First-principles data

[DFT-r2SCAN] BaAlSiH (P3m1): onset of strong absorption (10 per μm) = 1.540 eV, reflectance at 589 nm = 43.53 %, refractive index at 589 nm = 4.592, extinction coefficient at 589 nm = 1.122, refractive index at 193 nm = 0.869, extinction coefficient at 193 nm = 1.762